- adsorbate-free β-phase Ga2O3(010), ordered monolayer of the phosphonic acid C4H11O3P (R-PO(OH)2 → RPO3H* + H*, R = butyl, H* on a surface anion), 2.91 molecules/nm², 2 per cell: BEEF-vdW on rev-vdW-DF2 geometries (remark: this kind of calculation missed its lab check; such changes were mostly too negative; protons moved, so the layer isn't quite the equation's product; includes a rearrangement of the surface) work function shift ΔΦ on coating (vacuum-level step, excluding band bending) -0.83 eV
- pristine (111) facet of Ni, ordered monolayer of the carboxylic acid C3H6O2 (R-COOH → RCOO* + ½ H2, R = ethyl), 4.81 molecules/nm², 1 per cell: r2SCAN+rVV10 on rev-vdW-DF2 geometries (remark: this kind of calculation missed its lab check; such changes were mostly too negative) work function change upon coating -1.41 eV
- rutile SnO2, clean (110) surface, ordered monolayer of the carboxylic acid C7H6O2 (R-COOH → RCOO* + H*, R = phenyl, H* on a surface anion), 4.66 molecules/nm², 2 per cell: r2SCAN+rVV10 on rev-vdW-DF2 geometries (remark: this kind of calculation missed its lab check; sensitive to the slab's thickness; such changes were mostly too negative) work function shift ΔΦ on coating (vacuum-level step, excluding band bending) -1.99 eV
- pristine (111) facet of Au, ordered monolayer of the phosphonic acid C2H7O3P (R-PO(OH)2 → RPO3H* + ½ H2, R = ethyl), 4.58 molecules/nm², 1 per cell: BEEF-vdW on rev-vdW-DF2 geometries (remark: this kind of calculation missed its lab check; such changes were mostly too negative; without the herringbone reconstruction) work function change upon coating -0.95 eV
- clean monoclinic ZrO2(001), ordered monolayer of the amine C18H39N (R-NH2 → RNH2*, R = octadecyl), 3.73 molecules/nm², 1 per cell: r2SCAN+rVV10 on rev-vdW-DF2 geometries (remark: this kind of calculation missed its lab check; such changes were mostly too negative; the surface may rebuild to a lower form) work function shift ΔΦ on coating (vacuum-level step, excluding band bending) -2.33 eV
- bare tetragonal SrTiO3(001), TiO2-ended, ordered monolayer of the sulfonic acid C4H10O3S (R-SO3H → RSO3* + H*, R = butyl, H* on a surface anion), 4.95 molecules/nm², 3 per cell: BEEF-vdW on rev-vdW-DF2 geometries (remark: this kind of calculation missed its lab check; such changes were mostly too negative) work function shift ΔΦ on coating (vacuum-level step, excluding band bending) -0.08 eV
- H-capped Si(110) (every first-layer Si bearing a single H), ordered monolayer of the alkyne C10H18 (Si-H* + R-C≡CH → Si-CH=CHR*, R = octyl), 3.19 molecules/nm², 2 per cell: r2SCAN+rVV10 on rev-vdW-DF2 geometries (remark: this kind of calculation missed its lab check; such changes were mostly too negative) work function shift ΔΦ on coating (vacuum-level step, excluding band bending) -0.78 eV
- TiO2(101) (anatase, clean surface), ordered monolayer of the phosphonic acid C7H9O3P (R-PO(OH)2 → RPO3H* + H*, R = benzyl, H* on a surface anion), 2.58 molecules/nm², 1 per cell: rev-vdW-DF2 (remark: this kind of calculation missed its lab check; such changes were mostly too negative; protons moved, so the layer isn't quite the equation's product) work function shift ΔΦ on coating (vacuum-level step, excluding band bending) -0.44 eV
- pristine RuAl(110), ordered monolayer of the phosphonic acid C10H6F17O3P (R-PO(OH)2 → RPO3H* + ½ H2, R = 1H,1H,2H,2H-perfluorodecyl), 3.19 molecules/nm², 2 per cell: rev-vdW-DF2 (remark: this kind of calculation missed its lab check; r2SCAN+rVV10's magnetism here may be an artefact; such changes were mostly too negative) work function change upon coating -0.11 eV
- bare NiAl(110), ordered monolayer of the phosphonic acid C11H25O4P (R-PO(OH)2 → RPO3H* + ½ H2, R = 11-hydroxyundecyl), 3.46 molecules per nm², 2 per cell: BEEF-vdW on rev-vdW-DF2 geometries (remark: this kind of calculation missed its lab check; such changes were mostly too negative) work function change upon coating -1.15 eV
- pristine (111) facet of Ir, ordered monolayer of the phosphonic acid C2H7O3P (R-PO(OH)2 → RPO3H* + ½ H2, R = ethyl), 5.24 molecules/nm², 1 per cell: r2SCAN+rVV10 on rev-vdW-DF2 geometries (remark: this kind of calculation missed its lab check; such changes were mostly too negative) work function change upon coating -2.79 eV
- pristine (111) facet of Rh, ordered monolayer of the alkyne C8H6 (R-C≡CH → RCC* + ½ H2, R = phenyl), 4.02 molecules/nm², 2 per cell: rev-vdW-DF2 (remark: this kind of calculation missed its lab check; such changes were mostly too negative) work function change upon coating -1.47 eV
- bare θ-TaN(0001), ending in Ta, ordered monolayer of the amine C12H27N (R-NH2 → RNH2*, R = dodecyl), 4.48 molecules/nm², 1 per cell: BEEF-vdW on rev-vdW-DF2 geometries (remark: this kind of calculation missed its lab check; such changes were mostly too negative) work function change upon coating -2.81 eV
- pristine (110) facet of Ta, ordered monolayer of the thiol C6H5F9S (R-SH → RS* + ½ H2, R = 1H,1H,2H,2H-perfluorohexyl), 2.61 molecules/nm², 1 per cell: optB88-vdW on rev-vdW-DF2 geometries (remark: this kind of calculation missed its lab check; such changes were mostly too negative; noisy by about 0.05 eV) work function change upon coating -0.93 eV
- pristine (110) facet of Cu, ordered monolayer of the thiol C10H5F17S (R-SH → RS* + ½ H2, R = 1H,1H,2H,2H-perfluorodecyl), 3.19 molecules/nm², 2 per cell: optB88-vdW on rev-vdW-DF2 geometries (remark: this kind of calculation missed its lab check; without the metal adatoms that real thiolates bind; such changes were mostly too negative; noisy by about 0.05 eV; a thicker slab binds a little more weakly) work function change upon coating 0.73 eV
- pristine AlN(10-10), ordered monolayer of the thiol C11H22S (R-SH → RS* + H*, R = undec-10-enyl, H* on a surface anion), 3.24 molecules/nm², 1 per cell: BEEF-vdW on rev-vdW-DF2 geometries (remark: this kind of calculation missed its lab check; such changes were mostly too negative) work function shift ΔΦ on coating (vacuum-level step, excluding band bending) -0.55 eV